Calculated properties

r²SCAN+rVV10 run on a-GeSe, reaction Ge-Ge + H2S → Ge-SH + H-Ge of one molecule with one Ge-Ge bond, at one 2.6 Å Ge–Ge bond selected for a low-lying TS, attacked centre linked to 2 Se and 1 Ge, leaving centre to 2 Se and 2 Ge with its back bonds at 103°, 110° and 127° to that bond (remark: barely checked against measurements; a learned potential made the glass; other bonds change too; probably about 0.2 eV too low, to judge by coupled cluster on molecules; includes a lasting rearrangement of the glass) finished: transition-state energy (relative to the free gas and the empty glass) = 0.87 eV